monoclinic Bi$_{3}$LaS$_{6}$ (space group No. 11)
functional: a learned potential, on a structure that the potential relaxed and DFT didn't
volume of the MLFF-optimized structure without DFT optimization: 24.87 Å^3/atom

orthorhombic Pb$_{2}$SeBr$_{2}$ (space group No. 62)
functional: HSE06
computed energy gap: 2.17 eV